DFT results

| Crystal | Case | Functional | Remark | Reaction energy (from the separated reactants to the adsorbed products) [eV] |
|---|---|---|---|---|
| bare Ru(0001) | reaction Ru(tmm)(CO)3 → Ru(tmm)(CO)2* + CO* (Ru(tmm)(CO)3 = tricarbonyl(trimethylenemethane)ruthenium) at a full inhibitor layer of methanethiol (bound by MeSH → CH3S* + ½ H2; 6.3 per nm²), less one molecule per cell,, 1.57 nm² cell | r2SCAN+rVV10 | not checked against measurements; a spectator ligand has slipped on or left its metal; the inhibitors move aside, over an unknown barrier | -1.79 |